First-principles data

Crystal & Symmetry & Case & Method & CO adsorption energy (RPA) [eV] \\
\hline
CuNiVO₄(010) & Cmcm, #63 & sites: 1 & the study of adsorption in the RPA (on RPBE's orbitals and r2SCAN+rVV10's structures) & -0.62 \\
AlWO₄(201̄) & C2/m, #12 & sites: 1 & RPA, on RPBE's structures & -0.57 \\